Computed values

1. lone In ad-atom on W(100): transition-state theory on PBEsol with r2SCAN+rVV10's prefactor (remark: the same calculation in r2SCAN+rVV10 missed its lab check on barriers; the prefactor is assumed, and may be tenfold off) rate per path of exchange with a surface atom (25 °C) 1.1e-14 s⁻¹, rate per path of exchange with a surface atom (100 °C) 2.4e-09 s⁻¹, rate per path of exchange with a surface atom (250 °C) 0.0029 s⁻¹, rate per path of exchange with a surface atom (400 °C) 6.7 s⁻¹
2. lone Au ad-atom on Ir(110): transition-state theory on RPBE with PBEsol's prefactor (remark: the same calculation in r2SCAN+rVV10 missed its lab check on barriers; the prefactor is assumed, and may be tenfold off) rate per path of exchange with a surface atom (25 °C) 3.9e-09 s⁻¹, rate per path of exchange with a surface atom (100 °C) 5.5e-05 s⁻¹, rate per path of exchange with a surface atom (250 °C) 3.0 s⁻¹, rate per path of exchange with a surface atom (400 °C) 1200 s⁻¹
3. a single Au adatom on Zn(0001): transition-state theory on PBEsol with r2SCAN+rVV10's prefactor (remark: the same calculation in r2SCAN+rVV10 missed its lab check on barriers; the prefactor is assumed, and may be tenfold off) rate per path of exchange with a surface atom (25 °C) 44 s⁻¹, rate per path of exchange with a surface atom (100 °C) 5500 s⁻¹, rate per path of exchange with a surface atom (250 °C) 1.4e+06 s⁻¹, rate per path of exchange with a surface atom (400 °C) 2.9e+07 s⁻¹
4. one Al adatom on the Cu(100) surface biaxially compressed by 1.5%: transition-state theory on r2SCAN+rVV10 (remark: not checked against measurements; the prefactor is assumed, and may be tenfold off) rate per path of exchange with a surface atom (25 °C) 0.019 s⁻¹, rate per path of exchange with a surface atom (100 °C) 16 s⁻¹, rate per path of exchange with a surface atom (250 °C) 34000 s⁻¹, rate per path of exchange with a surface atom (400 °C) 2.4e+06 s⁻¹
5. a single Fe adatom on Au(100): transition-state theory on r2SCAN+rVV10 (remark: this method missed its lab check on barriers; the prefactor is assumed, and may be tenfold off) rate per path of exchange with a surface atom (25 °C) 2.6e+08 s⁻¹, rate per path of exchange with a surface atom (100 °C) 1.9e+09 s⁻¹, rate per path of exchange with a surface atom (250 °C) 1.9e+10 s⁻¹, rate per path of exchange with a surface atom (400 °C) 6.9e+10 s⁻¹
6. lone Fe ad-atom on Rh(100): transition-state theory on PBEsol with r2SCAN+rVV10's prefactor (remark: the same calculation in r2SCAN+rVV10 missed its lab check on barriers; the prefactor is assumed, and may be tenfold off) rate per path of exchange with a surface atom (25 °C) 3.5e-11 s⁻¹, rate per path of exchange with a surface atom (100 °C) 1.5e-06 s⁻¹, rate per path of exchange with a surface atom (250 °C) 0.28 s⁻¹, rate per path of exchange with a surface atom (400 °C) 240 s⁻¹
7. single Cu adatom on the Al_0.75Ru_0.25 top layer of Al(111): transition-state theory on r2SCAN+rVV10 (remark: not checked against measurements; the adatom is metastable, as it's lower once it enters or rearranges the surface; a lower route may have been missed; the adatom is partly embedded, or the surface buckles under it; the added element's arrangement is assumed; the prefactor is assumed, and may be tenfold off) rate per path of exchange with a surface atom (25 °C) 540000 s⁻¹, rate per path of exchange with a surface atom (100 °C) 1.3e+07 s⁻¹, rate per path of exchange with a surface atom (250 °C) 5.2e+08 s⁻¹, rate per path of exchange with a surface atom (400 °C) 4e+09 s⁻¹
8. lone W ad-atom on Ta(100): transition-state theory on PBEsol with r2SCAN+rVV10's prefactor (remark: the same calculation in r2SCAN+rVV10 missed its lab check on barriers; the prefactor is assumed, and may be tenfold off) rate per path of exchange with a surface atom (25 °C) 1e-22 s⁻¹, rate per path of exchange with a surface atom (100 °C) 8.4e-16 s⁻¹, rate per path of exchange with a surface atom (250 °C) 6.6e-08 s⁻¹, rate per path of exchange with a surface atom (400 °C) 0.0016 s⁻¹